amorphous Nb73Bi27 oxide | r2SCAN+rVV10 (remark: a learned potential made the glass; this method failed its lab check; its conductivities tend to be low) | Allen-Feldman thermal conductivity (100 K) 0.337 W/(m K) | Allen-Feldman thermal conductivity (150 K) 0.458 W/(m K) | Allen-Feldman thermal conductivity (200 K) 0.546 W/(m K) | Allen-Feldman thermal conductivity (250 K) 0.610 W/(m K) | Allen-Feldman thermal conductivity (400 K) 0.719 W/(m K) | Allen-Feldman thermal conductivity (500 K) 0.754 W/(m K)
amorphous Si70P16Ge14 oxide | r2SCAN (remark: a learned potential made the glass) | static dielectric constant 4.352
a-Si0.26Te0.74 | r2SCAN+rVV10 (remark: a learned potential made the glass) | density 4.705 g/cm³ | Young's modulus 17.817 GPa | mean coordination 2.550 | mean bond length 2.589 Å | formation energy 0.038 eV/atom
a-Si0.94Zr0.06O2 | r2SCAN+rVV10 (remark: a learned potential made the glass) | density 2.34 g/cm³